Simulation summary

[MACE-MPA-0 (machine-learned potential)] tetragonal Ta5Mo2 (I4/mmm, no. 139): C44 = 42.32 GPa, Poisson's ratio νH in the Hill approximation = 0.386, longitudinal sound velocity vl (polycrystalline) = 4.574 km s⁻¹, isotropic aggregate VS = 1.974 km s⁻¹, θD from elastic constants = 255.9 K